DFT results

CsCaBr₃ (cesium calcium bromide) in P6₃/mmc was studied in hybrid DFT (HSE06), where its computed band gap E_g equals 5.49 eV.

MgSnN₂ (magnesium tin nitride) in R3̄m was studied in DFT (r2SCAN), where its m_e* equals 0.21 m_e.